First-principles data

1. NaRbAu₂ (No. 225): DFT (PBE) electronic density of states near the Fermi level (within about 0.2 eV) 0.080 states/eV per atom, second-order elastic constant C11 25.09 GPa, second-order elastic constant C12 11.54 GPa, second-order elastic constant C44 -11.66 GPa
2. WReS₄ (No. 187): DFT (PBEsol) electronic density of states near the Fermi level (within about 0.2 eV) 0.616 states/eV per atom